Q: What does rMS-RPBEl give for WV2Re2Al in Pm (2 + 2 superlattice) (remark: doubtful: it includes the strain energy of another functional's geometry)?
A: The formation energy per atom is -0.05 eV atom⁻¹.

Q: What does PET-OMat-S (machine-learned potential) give for tetragonal SnBaN₂ in I4̄2d?
A: The elastic stiffness constant C11 is 174.6 GPa, the elastic stiffness constant C12 is 52.08 GPa, the elastic stiffness constant C13 is 64.53 GPa, the elastic stiffness constant C33 is 63.93 GPa and the elastic stiffness constant C44 is -8.58 GPa.

Q: What does r²SCAN+rVV10 give for RbF in Cmcm?
A: The D_calc is 4.302 g cm⁻³, the average nearest-neighbor distance ⟨dNN⟩ is 2.750 Å, the lattice parameter along the a axis is 3.512 Å, the lattice parameter b is 10.44 Å, the lattice parameter c is 4.401 Å and the mean interatomic distance between rubidium and its 5 nearest neighbouring atoms is 2.803 Å.
Experiment gives RbF (rock salt, Fm-3m) a density of 3.843 g/cm³ (polycrystal).

Q: What does MS-B86bl give for tetragonal Bi₄Pb₂ZnMg in P4/mmm (2/2 superlattice)?
A: The calculated band-gap energy is 0.00 eV.

Q: What does DFT-PBEsol give for trigonal CuYMgAs₂ in P3m1?
A: The formation energy per atom is -0.83 eV atom⁻¹.

Q: What does DFT-PBEsol give for orthorhombic GaAlCd₄Mg₂ in Amm2 (1/1 superlattice)?
A: The V/N is 20.1 Å³/atom.

Task: estimate the PET-OMat-S (machine-learned potential) result for tetragonal AuSc₂Hf in P4/mmm.
Answer: formation energy per atom -0.38 eV atom⁻¹

Task: estimate the DFT-PBEsol result for orthorhombic FeVMnSi in Pmm2 (4/4 superlattice) (remark: doubtful).
Answer: D_calc 6.902 g cm⁻³, average nearest-neighbor distance ⟨dNN⟩ 2.441 Å, lattice parameter along the a axis 4.003 Å, lattice parameter b 4.008 Å, lattice parameter c 11.38 Å and mean interatomic distance between manganese and its 8 nearest neighbouring atoms 2.462 Å

Q: What does MACE-MPA-0 (machine-learned potential) give for monoclinic Co₂ZrLaSiGe in P2/c (2/2 superlattice)?
A: The V/N is 18.3 Å³/atom.

Task: estimate the DFT-r2SCAN result for monoclinic Cu₂C₂N₂SeS in Pc (2/2 superlattice) (remark: doubtful).
Answer: electron effective mass 1.40 m_e

Task: estimate the MACE-MPA-0 (machine-learned potential) result for AgCuAuBr4 in I-4 (remark: doubtful: it relaxed to a cell whose proportions differ from the given one's by over 8%).
Answer: V/N 31.6 Å³/atom

Task: estimate the PET-OMAD-S (machine-learned potential) result for cubic SnW₃ in Pm3̄n.
Answer: formation energy per atom 0.34 eV atom⁻¹